Simulation summary

[DFT-r2SCAN] Al19Ga5Fe7 in Pm: bulk modulus K = 134 GPa
[DFT-r2SCAN] RbNaAl2C4N8 in P21212: bulk modulus K = 89 GPa
[r2SCAN+rVV10] Zn2GeSe4 in I-42m: bulk modulus K = 44 GPa
[DFT-r2SCAN] Cu2AgLaCa2O6 in P4/mmm: bulk modulus K = 127 GPa
[DFT-r2SCAN] TcZnO3 in Pca21: bulk modulus K = 217 GPa
[r2SCAN+D4] Ge(SeO4)2 in P-3: bulk modulus K = 40 GPa
[DFT-r2SCAN] Sc2CdO4 in Pnma: bulk modulus K = 170 GPa
[r2SCAN+U] Cu2Sr4O7 in C2/m: bulk modulus K = 87 GPa
[DFT-r2SCAN] SnGa2MoTa8 in C2/c: bulk modulus K = 189 GPa
[DFT-PBEsol] NbHfBa2O6 in Fm-3m: bulk modulus K = 178 GPa
[DFT-r2SCAN] TiGe7O16 in Cmmm: bulk modulus K = 248 GPa
[r2SCAN+rVV10] CdHgMgRb2Te4 in I222: bulk modulus K = 20 GPa
[r2SCAN+rVV10] thallium arsenic selenide in R3m: bulk modulus K = 25 GPa
[DFT-r2SCAN] V2Os6C in P-3m1: bulk modulus K = 375 GPa
[DFT-r2SCAN] Mg13Se7S6 in P63: bulk modulus K = 54 GPa
[r2SCAN+rVV10] V7SbO20 in P1: bulk modulus K = 135 GPa
[DFT-r2SCAN] Sc2Y2Te3Se2S2 in P2/m: bulk modulus K = 37 GPa
[r2SCAN+rVV10] Zn3InNS3 in R3m: bulk modulus K = 93 GPa
[DFT-r2SCAN] Ba2Nb5V3O12 in Cmmm: bulk modulus K = 207 GPa
[DFT-r2SCAN] ScSi3C3 in C2/m: bulk modulus K = 178 GPa
[r2SCAN+rVV10] strontium peroxide in I4/mmm: bulk modulus K = 92 GPa
[DFT-r2SCAN] Be2SiP2S in I-4m2: bulk modulus K = 99 GPa
[r2SCAN+rVV10] Mg2PbAs2 in P63/mmc: bulk modulus K = 56 GPa
[DFT (LDA)] MgPdAs in F-43m: bulk modulus K = 103 GPa